{"compound": "Ag-Al compound Ag5Al2", "space_group": "No. 166", "system": "(10-11) surface plane, 7.5 Å film", "method": "r2SCAN", "remark": "doubtful: the cells may differ in a second way, such as a distortion that only some of them made, so their differences needn't come from the stated change", "density of states N(E) averaged over approximately EF ± 0.2 eV [states/eV per atom]": 0.384}
{"compound": "Ca8SnPbO10 (calcium tin lead oxide)", "space_group": "No. 75", "method": "PBEsol", "V/N [Å³ per atom]": 14}
{"compound": "ZnTe (zinc telluride)", "method": "PBEsol", "signed birefringence (nε − nω)": 0.000}
{"compound": "TaW3S7Te", "space_group": "No. 156", "system": "Cl incorporated on the S sublattice (site 3 of 7), 1 in 28", "method": "HSE03", "density of states N(E) averaged over approximately EF ± 0.4 eV [states/eV per atom]": 0.216}
{"compound": "KNO2", "space_group": "No. 14", "system": "(0 0 1) surface plane, 16.8 Å film", "method": "r2SCAN", "ionization potential [eV]": 5.4}
{"compound": "TiNb2Ge (titanium niobium germanide)", "space_group": "No. 63", "method": "PBEsol+DMFT", "largest long-lived d-shell local moment in the paramagnetic state [μB]": 0.125, "largest instantaneous d-shell magnetic moment [μB]": 1.752, "m*/m_band": 1.143}
{"compound": "LiEuPSe4", "space_group": "No. 40", "system": "neutral Li on the P site, 28-atom cell, from the pure elements", "method": "PBEsol", "formation enthalpy [eV]": -0.2}
{"compound": "L12 MnNi3", "system": "(3 1 1) surface plane, 6.3 Å film", "method": "HSE06", "computed band gap [eV]": 0.0, "measured": "bulk MnNi3 (ordered fcc, Pm-3m): band gap = 0 eV (metallic, no gap)"}
{"compound": "Ti-W-Ru compound Ti3WRu4", "space_group": "No. 166", "system": "(11-20) surface plane, 8.6 Å film", "method": "r2SCAN", "average nearest-neighbor distance ⟨dNN⟩ [Å]": 2.565, "distance between the top and bottom atomic planes of the slab [Å]": 6.754, "shortest nearest-neighbor distance [Å]": 2.476}
{"compound": "U-Au-Cu compound UAuCu4", "space_group": "No. 216", "method": "r2SCAN", "remark": "not the ground state; doubtful: the cells may be in different spin or electronic states, so their differences needn't come from the stated change", "density of states N(E) averaged over approximately EF ± 0.4 eV [states/eV per atom]": 1.459, "spin polarization near the Fermi level [%]": 74.88, "maximum site-projected spin moment [μB]": 1.775}
{"compound": "Ba2CP2Br2", "space_group": "No. 12", "method": "PET-MAD-S 1.6 (machine-learned potential)", "Debye temperature from elastic wave velocities [K]": 165.1}
{"compound": "TaNb2WSe8 (tantalum niobium tungsten selenide)", "space_group": "No. 25", "method": "HSE06+D3(BJ)", "density of states N(E) averaged over approximately EF ± 0.4 eV [states/eV per atom]": 0.410}
{"compound": "InAl3N3P", "space_group": "No. 156", "method": "r2SCAN", "lattice parameter a [Å]": 3.379, "c-axis length [Å]": 11.24}
{"compound": "Y3PtAl3Ge2", "space_group": "P-62m", "system": "(10-10) surface, 6.0 Å film", "method": "r²SCAN+D3(BJ)+SOC", "computed band gap [eV]": 0.0}
{"compound": "4H-ZnS", "space_group": "P63mc", "system": "Hf substituting for Zn (site 2 of 2), 1 in 16", "method": "MACE-MPA-0 (machine-learned potential)", "substitutional energy [eV]": -0.1}
{"compound": "Mn3SnC (manganese tin carbide)", "space_group": "No. 221", "system": "Ge incorporated on the C sublattice, 1 in 8", "method": "r2SCAN", "density of states N(E) averaged over approximately EF ± 0.4 eV [states/eV per atom]": 0.564, "spin polarization near the Fermi level [%]": -33.53, "maximum site-projected spin moment [μB]": 3.591}